DFT results

DFT-r2SCAN run on orthorhombic Co₅Ga₂As (Pbam) finished: largest spin moment within a sphere = 1.42 μB, best other order less best altermagnet = -106 meV per magnetic atom
DFT-r2SCAN run on tetragonal Ru₂NbSn (I4/mmm) finished: quadrupole coupling size (Nb) = 4.17 MHz, highest NQR line (Nb) = 0.695 MHz, field gradient Vzz (Sn) = -0.91 ×10²¹ V/m², field gradient's asymmetry (Sn) = 0.00
DFT-r2SCAN run on TiRhPtSn (I-4m2) finished: theoretical band gap with spin-orbit coupling = 0.00 eV
DFT-r2SCAN run on PbSb2O6-type CaSb₂O₆ finished: shear modulus = 57.4 GPa, Young's modulus = 147 GPa, Poisson ratio = 0.28, density = 5.24 g/cm³, hydrostatic bulk modulus = 96.8 GPa, universal anisotropy index = 0.89
r2SCAN+rVV10 run on urea (CH4ON2) (P-421m) finished: distance to the next valence band = 0.52 eV
r2SCAN+rVV10 shifted to the HSE06 gap run on triclinic C₁₅H₃₀O₄ (P1) finished: refractive index at 589 nm (at 41° from b) = 1.60, refractive index at 589 nm (at 43° from a) = 1.60, refractive index at 589 nm (at 32° from c) = 1.62
DFT-r2SCAN run on tetragonal La₂RhCu₃Sn₄ (P4̄m2) finished: colour CIELAB (L*) = 78, colour CIELAB (a*) = -1, colour CIELAB (b*) = 9, colour CIELAB (C*) = 9
DFT-r2SCAN run on rhombohedral La₄Ru₂Zn (R3̄m) finished: interband ε2 (3 eV) = 17, interband ε2 (5 eV) = 7.0
DFT-r2SCAN run on Ca8Ir2Cu (Cm) finished: theoretical band gap = 0.00 eV
DFT-r2SCAN run on orthorhombic SrGa₂S₄ (Cccm) finished: elastic constant (C44) = 18.0 GPa, elastic constant (C55) = 21.1 GPa, elastic constant (C66) = 25.9 GPa
r2SCAN+rVV10 shifted to the HSE06 gap run on Sr5Te4Se (I4/mmm) finished: theoretical onset above band gap = 0.63 eV, onset of direct absorption at 10 per μm = 3.39 eV, direct absorption at 589 nm = 0.00 per μm, efficiency of an ideal solar cell 0.5 μm thick by direct absorption = 3.0 %
DFT-r2SCAN run on monoclinic AuSbAs₂ (C2/m) finished: volume = 22.5 Å³ per atom